| Formula | Symmetry | Method | Remark | Energy of mixing ΔE$_{mix}$ (reference states: La$_{3}$InGa and La$_{3}$InGe, both in space group Fmmm) [meV per atom] |
|---|---|---|---|---|
| La$_{6}$In$_{2}$GaGe | F222, orthorhombic | OFR2 | doubtful: it includes the strain energy of another functional's geometry | -3.068 |